crystal; space group; functional; remark; top optical phonon [cm-1]
Al2BP3; I-4m2; PBEsol; without LO-TO splitting; 640